Calculated properties

* Sr3GdRhO6 [R-3c, no. 167]: r2SCAN mean Bader charge (Sr) 1.58 e, mean Bader charge (Gd) 1.99 e, mean Bader charge (Rh) 1.18 e, mean Bader charge (O) -1.32 e
* C6H12FeN8O8 [P-1, no. 2]: r2SCAN+rVV10 distance to the next valence band 0.18 eV
* MnGaIO6 [P-31c, no. 163]: r2SCAN volume 11.4 Å³ per atom
* BaAg6In12 [R-3m, no. 166]: r2SCAN resistivity times mean free path along worst axis 22.4 ×10⁻¹⁶ Ω m²
* In2AlN3 [Cmc2_1, no. 36]: r2SCAN with spin–orbit coupling r2SCAN gap with the coupling 1.36 eV
* Zr3Pd2Ga4 [C2/m, no. 12]: r2SCAN mean Bader basin volume (Zr) 15.0 Å³, mean Bader basin volume (Pd) 20.5 Å³, mean Bader basin volume (Ga) 17.5 Å³
* LaRh6Si4 [P-6m2]: r2SCAN interband ε2 (0.5 eV) 19, interband ε2 (0.75 eV) 31, interband ε2 (1 eV) 31, interband ε2 (1.25 eV) 26, interband ε2 (1.5 eV) 22, interband ε2 (2 eV) 25
* C12H8BrF3N2O3 [P-1, no. 2]: r2SCAN+rVV10 mean electron mass 19.00 electron masses
* CaAu2GaAl [P4/nmm, no. 129]: r2SCAN reflectance (450 nm) 65 %, reflectance (550 nm) 61 %, reflectance (633 nm) 64 %, reflectance (650 nm) 64 %
* CaSn3 [P4mm]: r2SCAN computed band gap 0.00 eV
* Au2GaSn [Pmmn]: r2SCAN permittivity at 633 nm (ε1) -25, permittivity at 633 nm (ε2) 28
* EuBi(PO4)2 [I-4m2]: HSE06 computed band gap 2.79 eV
* Ca2Ag9Sn [R-3m, no. 166]: r2SCAN states at the Fermi level per eV per atom of its element (Ca 3d) 0.31, states at the Fermi level per eV per atom of its element (Ag 4d) 0.034, states at the Fermi level per eV per atom of its element (Sn 5s) 0.088, states at the Fermi level per eV per atom of its element (Sn 5p) 0.59
* Ni4GaAl [C2/m, no. 12]: r2SCAN mean Bader charge (Ni) -0.57 e, mean Bader charge (Ga) 0.36 e, mean Bader charge (Al) 1.94 e
* FeRh12Pt3 [P4/mmm, no. 123]: r2SCAN resistivity times mean free path along worst axis 7.96 ×10⁻¹⁶ Ω m², spin polarisation of current 4 %
* Ag2In2SiSe6 [Cc, no. 9]: r2SCAN+rVV10 hole mass (along b) 0.74 m_e, hole mass (at 3° from c) 0.81 m_e, hole mass (at 3° from the normal to the bc plane) 3.1 m_e